First-principles data

When V3Cr5 (P4/mmm) is calculated with DFT (PBEsol), the elastic stiffness constant C33 is 448.8 GPa, the elastic stiffness constant C44 is 62.74 GPa, the ν_VRH is 0.335, the polycrystalline longitudinal elastic wave velocity vl is 7.157 km/s, the speed of sound (shear waves, polycrystal) is 3.567 km/s and the θD from the mean sound velocity is 524.6 K.
We ran DFT (PBEsol) on TaCo2Al5 (I4/mmm, No. 139) and found that its elastic stiffness constant C33 is 256.7 GPa, its elastic stiffness constant C44 is 116.2 GPa, its ν_VRH is 0.217, its polycrystalline longitudinal elastic wave velocity vl is 6.724 km/s, its speed of sound (shear waves, polycrystal) is 4.040 km/s and its θD from the mean sound velocity is 559.3 K.
When CaMnNiP2 (I-4m2, No. 119) is calculated with DFT (LDA), the elastic stiffness constant C33 is 109.1 GPa, the elastic stiffness constant C44 is 100.8 GPa, the ν_VRH is 0.198, the polycrystalline longitudinal elastic wave velocity vl is 6.584 km/s, the speed of sound (shear waves, polycrystal) is 4.039 km/s and the θD from the mean sound velocity is 555.4 K.
We ran DFT (r2SCAN) on Hf3Ru2Ni (P4/mmm, No. 123) and found that its elastic stiffness constant C33 is 278.2 GPa, its elastic stiffness constant C44 is 73.70 GPa, its ν_VRH is 0.311, its polycrystalline longitudinal elastic wave velocity vl is 4.729 km/s, its speed of sound (shear waves, polycrystal) is 2.475 km/s and its θD from the mean sound velocity is 323.6 K.